First-principles data

crystal  symmetry  case  theory  remark  result
CsPdAlF6  No. 62  -  HSE06  -  high-frequency dielectric constant 2.30; index of refraction (n) 1.52; optical anisotropy Δn 0.058; below-bandgap Fresnel reflectance 0.042; high-frequency polarizability α∞ 10.0 Å³ per formula unit
CuAu-ordered Ga0.5Al0.5N  -  -  r²SCAN  -  phonon contribution to the Helmholtz free energy (T = 50 K) 89 meV atom⁻¹; phonon contribution to the Helmholtz free energy (T = 100 K) 88 meV atom⁻¹; phonon contribution to the Helmholtz free energy (T = 200 K) 83 meV atom⁻¹; phonon contribution to the Helmholtz free energy (T = 298 K) 73 meV atom⁻¹; phonon contribution to the Helmholtz free energy (T = 600 K) 10 meV atom⁻¹; phonon contribution to the Helmholtz free energy (T = 1000 K) -126 meV atom⁻¹
diindium pentatelluride(I)  -  n-type conduction  r2SCAN+SOC  The undoped crystal's own electrons and holes change the coefficient by 10 μV/K or more up to 10¹⁸ per cm³ at 900 K, and the second set's often at heavier doping and lower temperature too. Those values hang on the gap, and on giving electrons and holes the same relaxation time. r2SCAN usually makes a gap too narrow. HSE06 gives these bands a gap of 1.22 eV  Seebeck coefficient (1e+18 cm⁻³ doping, 900 K) -496 uV/K; Seebeck coefficient (1e+19 cm⁻³ doping, 900 K) -394 uV/K; Seebeck coefficient (1e+20 cm⁻³ doping, 900 K) -209 uV/K; Seebeck coefficient (1e+21 cm⁻³ doping, 900 K) -80 uV/K
pre-perovskite PbTiO3  I4/m  -  r²SCAN  -  298 K rms displacement ⟨u_c²⟩^(1/2) of lead atoms 0.120 Å; rms displacement of Pb perpendicular to c at 298 K 0.095 Å; 298 K rms displacement ⟨u_c²⟩^(1/2) of titanium atoms 0.061 Å; rms displacement of Ti perpendicular to c at 298 K 0.073 Å; 298 K rms displacement ⟨u_c²⟩^(1/2) of oxygen atoms 0.093 Å; rms displacement of O perpendicular to c at 298 K 0.093 Å